formula, space group, system, functional, computed maximum gap around the Fermi energy [eV], computed gap between the highest occupied and lowest unoccupied levels [eV]
orthorhombic Al6P5As, C222, "Ge at the Al position (GeAl) (next to 4 P), 4.17% Ge-doped", LDA, 1.413, 0.000
triclinic InGaAl4Sb6, P1, -, DD-RSH-CAM, 1.175, 1.175